r²SCAN+rVV10 gives non-crystalline germanium-tellurium-selenium (23 at.% Ge, 44 at.% Te and 33 at.% Se) (remark: a learned potential made the glass) a relative permittivity εr (static) of 17.4.
r²SCAN+rVV10 predicts that non-crystalline arsenic-tellurium-selenium (25 at.% As, 21 at.% Te and 54 at.% Se) (remark: a learned potential made the glass) has a specific heat capacity in the harmonic approximation at 100 K of 0.211 kJ/(kg K), a specific heat capacity in the harmonic approximation at 150 K of 0.243 kJ/(kg K), a specific heat capacity in the harmonic approximation at 200 K of 0.259 kJ/(kg K), a specific heat capacity in the harmonic approximation at 250 K of 0.267 kJ/(kg K), a specific heat capacity in the harmonic approximation at 300 K of 0.272 kJ/(kg K) and a specific heat capacity in the harmonic approximation at 400 K of 0.276 kJ/(kg K).
r²SCAN+rVV10 predicts that non-crystalline Nb14.6Ta14O71.4 (remark: a learned potential made the glass) has a specific heat capacity in the harmonic approximation at 100 K of 0.155 kJ/(kg K), a specific heat capacity in the harmonic approximation at 150 K of 0.231 kJ/(kg K), a specific heat capacity in the harmonic approximation at 200 K of 0.289 kJ/(kg K), a specific heat capacity in the harmonic approximation at 250 K of 0.333 kJ/(kg K), a specific heat capacity in the harmonic approximation at 300 K of 0.366 kJ/(kg K) and a specific heat capacity in the harmonic approximation at 400 K of 0.410 kJ/(kg K).
r²SCAN+rVV10 predicts that amorphous Si64Mg36 oxynitride with 29% N (remark: a learned potential made the glass) has a ρ of 2.82 g/cm³.
r²SCAN+rVV10 predicts that non-crystalline Al15.1Zr9.3Si9Ti2.5O64.2 (remark: a learned potential made the glass) has a ρ of 3.581 g/cm³, an elastic modulus of 110.802 GPa, an average cation coordination number of 4.893, an average bond distance of 1.884 Å and an energy of formation from the elements of -3.243 eV/atom.
r²SCAN+rVV10 predicts that non-crystalline Nb12.3La12Hf9O66.7 (remark: a learned potential made the glass) has a ρ of 6.46 g/cm³.
r²SCAN+rVV10 predicts that amorphous Hf79Zr15Ba6 oxide (remark: a learned potential made the glass) has a specific heat capacity in the harmonic approximation at 100 K of 0.124 kJ/(kg K), a specific heat capacity in the harmonic approximation at 150 K of 0.183 kJ/(kg K), a specific heat capacity in the harmonic approximation at 200 K of 0.229 kJ/(kg K), a specific heat capacity in the harmonic approximation at 250 K of 0.264 kJ/(kg K), a specific heat capacity in the harmonic approximation at 300 K of 0.289 kJ/(kg K) and a specific heat capacity in the harmonic approximation at 400 K of 0.321 kJ/(kg K).
r²SCAN+rVV10 predicts that non-crystalline Si31.1B2.7O66.2 (remark: a learned potential made the glass; the cells have voids; this method failed its lab check; its conductivities tend to be low) has a κAF(600 K) of 1.12 W/mK.
r²SCAN+rVV10 predicts that non-crystalline tin-germanium-antimony-tellurium (12 at.% Sn, 30 at.% Ge, 19 at.% Sb and 39 at.% Te) (remark: a learned potential made the glass) has a specific heat capacity in the harmonic approximation at 100 K of 0.183 kJ/(kg K), a specific heat capacity in the harmonic approximation at 150 K of 0.205 kJ/(kg K), a specific heat capacity in the harmonic approximation at 200 K of 0.215 kJ/(kg K), a specific heat capacity in the harmonic approximation at 250 K of 0.220 kJ/(kg K), a specific heat capacity in the harmonic approximation at 300 K of 0.222 kJ/(kg K) and a specific heat capacity in the harmonic approximation at 400 K of 0.225 kJ/(kg K).
r²SCAN+rVV10 predicts that non-crystalline Zn36.8In6.1Sn3.7O53.4 (remark: a learned potential made the glass) has an electronic dielectric constant εel of 4.38 and a relative permittivity εr (static) of 12.9.
r²SCAN+rVV10 gives non-crystalline germanium-antimony-selenium (26 at.% Ge, 30 at.% Sb and 44 at.% Se) (remark: a learned potential made the glass; its conductivities tend to be high) a Cahill minimum lattice thermal conductivity at 300 K of 0.32 W/mK, a high-temperature minimum thermal conductivity (Cahill model) of 0.32 W/mK, a speed of sound (longitudinal) of 2.60 km s⁻¹ and a transverse speed of sound of 1.43 km s⁻¹.
r²SCAN with HSE06's shift gives non-crystalline Ta25.4La4.5O70.1 (remark: a learned potential made the glass) a calculated optical gap E_opt from Tauc extrapolation of 4.774 eV and a n (λ = 633 nm) of 2.064.